Computed values

CsCuAlF6 (Imma, orthorhombic)
functional: r²SCAN+U
calculated band gap: 3.04 eV

Mg5Ir3 (Cmmm, orthorhombic)
functional: r2SCAN meta-GGA
volume: 15.6 Å³/atom

HfNbGa6 (P4/mmm, tetragonal)
functional: r2SCAN meta-GGA
states at the Fermi level: 0.16 per eV per atom

V4C3S (P63/mmc, hexagonal)
functional: r2SCAN meta-GGA
plasma frequency: 2.76 eV
rms Fermi velocity: 2.78 ×10⁵ m/s
resistivity times mean free path: 18.9 ×10⁻¹⁶ Ω m²
lowest plasma frequency: 2.55 eV
highest plasma frequency: 2.86 eV
resistivity times mean free path along best axis: 17.3 ×10⁻¹⁶ Ω m²

V3Mo8 (C2/m, monoclinic)
functional: r2SCAN meta-GGA
shear modulus: 107 GPa
Young's modulus: 281 GPa
Poisson ratio: 0.32
density: 9.31 g/cm³
hydrostatic bulk modulus: 254 GPa
universal anisotropy index: 0.44

Fr2VCl5 (P4/mmm, tetragonal)
functional: r²SCAN+U+rVV10
calculated band gap: 1.68 eV

CH3N4NaO2 (P21/c, monoclinic)
functional: r²SCAN+rVV10
bulk over shear modulus: 2.22
longitudinal sound speed: 5.02 km/s
transverse sound speed: 2.66 km/s
mean sound speed: 2.97 km/s
Debye temperature: 416 K
minimum lattice thermal conductivity: 1.3 W/(m K)

LaFe2C2 (Fddd, orthorhombic)
functional: r2SCAN meta-GGA
unscreened plasma energy of free electrons: 2.81 eV
least unscreened plasma energy over polarisations: 1.81 eV
lowest plasmon: 11.67 eV
sunlight absorbed by an opaque piece: 47 %
daylight through a 10 nm film: 26 %
width of hyperbolic range: 0.00 eV

Cu3Au2Zn8 (Cmmm)
functional: r2SCAN meta-GGA
electrons per atom (filled shells, Cu 3d): 9.8
band centre from the Fermi level (filled shells, Cu 3d): -3.43 eV
electrons per atom (filled shells, Au 5d): 9.8
band centre from the Fermi level (filled shells, Au 5d): -5.00 eV
electrons per atom (filled shells, Zn 3d): 10
band centre from the Fermi level (filled shells, Zn 3d): -7.53 eV

Cu4In3Sn (Pmm2)
functional: r2SCAN meta-GGA
nearest neighbours (Cu–Cu): 2.51 Å
nearest neighbours (Cu–In): 2.69 Å
nearest neighbours (Cu–Sn): 2.70 Å

MnZrCl6 (R-3, rhombohedral)
functional: r²SCAN+U+rVV10 shifted to the HSE06 gap
onset of direct absorption at 1 per μm: 4.02 eV
calculated onset above band gap: 0.03 eV
onset of direct absorption at 10 per μm: 4.22 eV
direct absorption at 589 nm: 0.00 per μm
efficiency of an ideal solar cell 0.5 μm thick by direct absorption: 0.0 %

Cs2In2Bi2O (C2/m, monoclinic)
functional: r²SCAN+rVV10
quadrupole coupling size (In): 56.0 MHz
highest NQR line (In): 9.33 MHz
field gradient Vzz (Bi): -19.2 ×10²¹ V/m²
field gradient's asymmetry (Bi): 0.97
quadrupole coupling size (Bi): 196 MHz
highest NQR line (Bi): 30.0 MHz

BaPd2In3 (Cmcm, orthorhombic)
functional: r2SCAN meta-GGA
volume: 24.2 Å³/atom

Pr2Sm2O4Se3 (Amm2)
functional: r2SCAN meta-GGA
electrons per atom (filled shells, Pr 5d): 1.4
band centre from the valence band top (filled shells, Pr 5d): -3.29 eV
electrons per atom (filled shells, Sm 5d): 1.3
band centre from the valence band top (filled shells, Sm 5d): -3.34 eV
electrons per atom (filled shells, O 2p): 4.8
band centre from the valence band top (filled shells, O 2p): -3.09 eV

Ba3PaTi2O9 (P-3m1, trigonal)
functional: r2SCAN meta-GGA
calculated band gap with spin-orbit coupling: 0.00 eV

Li4Mn3Sn(PO4)4 (Pm)
functional: r²SCAN+U
volume: 11.4 Å³/atom